Computed values

* amorphous SiO2 with one OH group to six Si (modelled as Si36O75H6), reaction Si-O + HF → Si-F + H-O of one molecule with one Si-O bond, at one 1.62 Å bond picked for a low product, with the attacked Si bonded to 4 O, and the leaving O to 2 Si at an angle of 138° to the bond, with the molecule beside it, before it reacts: r²SCAN+rVV10 (remark: the glass is a bond-switching model) Bader charge of the attacked Si 3.27 e, Bader charge of the leaving O -1.63 e, Bader charge of the molecule's F -0.79 e, Bader charge of the transferred H 0.75 e
* 4H-SiC, complex of a B atom occupying a C lattice site and a B atom occupying a C lattice site (B_C–B_C), most stable configuration of each charge state: DD-r²SCAN (remark: not checked against measurements) lowest principal value of the elastic dipole (positive if it expands the crystal) (charge +1, Fermi level at the valence band top) -1.4 eV, middle principal value of the elastic dipole (positive if it expands the crystal) (charge +1, Fermi level at the valence band top) 17.0 eV, highest principal value of the elastic dipole (positive if it expands the crystal) (charge +1, Fermi level at the valence band top) 22.4 eV
* diamond cubic Si, substitutional Er (Er_Si), atoms exchanged with reservoirs of the pure elements: r²SCAN with HSE06 band edges (remark: not converged with the cell's size; the guest's 4f shell is frozen; not checked against measurements) formation energy with Fermi level in mid gap 2.46 eV, most stable charge with Fermi level in mid gap 0.00 e
* the gas-phase reaction TaF4(NHMe) → TaF4 + NHMe: a collision-limit estimate on ωB97M-V//PBE0-D3(BJ) (remark: not checked against measurements) log10 of an upper bound on the high-pressure rate constant in s⁻¹ (200 °C) -22.8, log10 of an upper bound on the high-pressure rate constant in s⁻¹ (300 °C) -15.5, log10 of an upper bound on the high-pressure rate constant in s⁻¹ (400 °C) -10.4
* tetragonal (P42/nmc) HfO2 doped with 12.5 at.% Ce (cation basis), in-plane lattice fixed to the polar phase's (111) plane at -2% biaxial strain, most stable orientation of this phase, one Hf28Ce4O64 special quasirandom structure: LDA (remark: the same calculation in r2SCAN+rVV10 missed its lab check; the tetragonal cell is distorted, and is tetragonal only on average) mean static permittivity (at fixed strain) 35.5, static permittivity normal to the film (at fixed strain, with its fourfold axis at about 55° to the film's normal) 36.1, lowest principal static permittivity (at fixed strain) 20.5, middle principal static permittivity (at fixed strain) 41.3, highest principal static permittivity (at fixed strain) 44.7
* Ga2O3 in the amorphous phase, O atom (bonded to 3 Ga; 2.65 Å from the defect) (the 3rd highest in coupling of 3 such) at an O vacancy holding two H (charge +2; as one H on metal and a hydroxyl; the missing O was bonded to 3 Ga; nearest metals Ga at 1.8 Å, Ga at 1.9 Å, Ga at 2.4 Å, Ga at 3.1 Å and Ga at 3.5 Å): HSE06 on r²SCAN geometries (remark: such values missed their lab check; a learned potential made the glass) quadrupole coupling C_Q of ¹⁷O 3.80 MHz
* •Ga≡N3 defect near the HfO2/GaN(0001) interface, 0.7 Å from the HfO2/Ga-face GaN(0001) interface (interface 1), on the GaN side: HSE06 (remark: one site in one model; this method missed its lab check) isotropic Ga-69 hyperfine coupling of the atom with the most spin (charge state 0) 3137.4 MHz
* the product complex of the gas-phase ligand exchange TiCpCl3 + AlH3 → TiHCpCl2 + AlH2Cl, singlet: ωB97M-V//ωB97X-D3(BJ) (remark: not checked against measurements) enthalpy at 298 K relative to the separated reactants -141.2 kJ/mol